According to r2SCAN+rVV10, a top Al atom (originally bonded to 3 F and 3 O) carrying 2 H (the surface has 2 F fewer) on (0001) surface of fluorinated α-Al2O3, 10.2 F atoms/nm² (in a rebuilt form of the surface, 1.37 nm² cell) (remark: a state may be metastable; the starting site has a lower form; the surface has many rebuilt forms, and lower ones may exist) has a Bader charge of the Al atom of 2.45 e, a total Bader charge of the ligands of -1.55 e, an outward displacement of the Al atom of -0.62 Å, a length of the Al atom's shortest bond to the surface of 1.77 Å and a number of the Al atom's remaining bonds to the surface of 2.
At the r2SCAN+rVV10 level, the added Al atom (originally bonded to 5 F) carrying 3 Me2amd (the surface has 3 F fewer; Me2amd = N,N'-dimethylacetamidinate) on α-AlF3(01-12) with a single AlF3 ad-unit (1.92 nm² cell) (remark: a state may be metastable) shows a Bader charge of the Al atom of 2.56 e, a total Bader charge of the ligands of -2.34 e, an outward displacement of the Al atom of 0.87 Å, a length of the Al atom's shortest bond to the surface of 1.81 Å and a number of the Al atom's remaining bonds to the surface of 1.